| formula | symmetry | case | theory | remark | result |
|---|---|---|---|---|---|
| Hf2NSe | Pmm2 | - | vdW-DF2 | - | density of states within about 0.2 eV of the Fermi level 0.474 states/eV per atom; mean Fermi velocity 3.246 10⁵ m/s |
| SnHfS4 | R-3m | - | GGA-PBE | - | density of states within about 0.2 eV of the Fermi level 0.567 states/eV per atom |
| IrTe2 (iridium ditelluride) | C2/m | +2% equibiaxial strain in (001) | TPSS | - | density of states within about 0.2 eV of the Fermi level 0.208 states/eV per atom |
| SnTiS2Se2 | C2/m | - | vdW-DF | - | density of states within about 0.2 eV of the Fermi level 0.320 states/eV per atom |
| Ga | Fm-3m | - | GGA-PBEsol | - | density of states within about 0.2 eV of the Fermi level 0.393 states/eV per atom; mean Fermi velocity 16.10 10⁵ m/s; elastic constant C11 56.91 GPa; elastic constant C12 60.72 GPa; elastic constant C44 9.24 GPa |
| Pd2Ni2GeSi3 | Pm | -0.75% biaxial strain in the (010) plane | GGA-PBEsol | - | density of states within about 0.2 eV of the Fermi level 0.249 states/eV per atom; energy relative to the unstrained cell 0.918 meV/atom; mean in-plane stress, positive in tension -1.396 GPa |
| Heusler FeCo2Ge | Fm-3m | - | r²SCAN | doubtful | density of states within about 0.2 eV of the Fermi level 0.154 states/eV per atom; spin polarisation near the Fermi level 92.91 % |
| RuO2 | P42/mnm | -3.6% biaxial strain in the (001) plane, other dimensions held | GGA-PBEsol | - | density of states within about 0.2 eV of the Fermi level 0.496 states/eV per atom; energy relative to the unstrained cell 55.05 meV/atom; mean in-plane stress, positive in tension -25.33 GPa |
| RuCuAl2 | P4/mmm | - | TPSS | - | density of states within about 0.2 eV of the Fermi level 0.293 states/eV per atom; mean Fermi velocity 6.708 10⁵ m/s |
| hexagonal tungsten monocarbide | P-6m2 | - | PBEsol+SOC | - | density of states within about 0.2 eV of the Fermi level 0.156 states/eV per atom; mean Fermi velocity 4.730 10⁵ m/s |
| Bi2Re3S3 | P-62m | - | GGA-PBE | - | density of states within about 0.2 eV of the Fermi level 0.859 states/eV per atom |
| TaS2 (tantalum(IV) sulfide) | - | isolated sheet, -0.75% equibiaxial in-plane strain | GGA-PBEsol | - | density of states within about 0.2 eV of the Fermi level 0.722 states/eV per atom; energy relative to the unstrained cell 1.879 meV/atom; mean in-plane stress, positive in tension -1.279 N/m |